Simulation summary

Bi substituting for Cu at the Σ5 (310)[001] symmetric tilt grain boundary in fcc Cu (one Bi atom per 0.20 nm² of boundary, pulled along its normal at 0 K with the lateral lattice held, 40-site bicrystal 3.6 Å across at its narrowest with boundaries 12 Å apart, strain counted from the clean bicrystal's length, tension positive) was studied in RPBE, where its σ$_n$ at ε = 0% equals -6.4 GPa, its σ$_n$ at ε = 3% equals -1.9 GPa, its σ$_n$ at ε = 6% equals 1.8 GPa, its σ$_n$ at ε = 9% equals 4.7 GPa, its σ$_n$ at ε = 12% equals 6.9 GPa and its σ$_n$ at ε = 15% equals 8.6 GPa.